Simulation summary

Calculations on monoclinic La3YSe8 (Cm) with WC (remark: doubtful: it includes the strain energy of another functional's geometry) yield a mixing enthalpy with respect to C2/m LaSe2 and C2/m YSe2 of 21.02 meV/atom.
Calculations on monoclinic LaY3Se8 (Cm) with DFT-r2SCAN (remark: doubtful: the cell and its end members may not have kept one structure) yield a mixing enthalpy with respect to C2/m LaSe2 and C2/m YSe2 of 8.934 meV/atom.
With DFT-HSE06, we obtain for monoclinic LaYSe4 (C2/m) (remark: doubtful: the cell and its end members may not have kept one structure) a mixing enthalpy with respect to C2/m LaSe2 and C2/m YSe2 of 8.308 meV/atom.